Computed values

[LDA (VWN)] Ti2TaMo2 (R-3m), (0001) surface, 13.9 Å film (remark: doubtful: it includes the strain energy of another functional's geometry): surface energy γ = 2.56 J/m²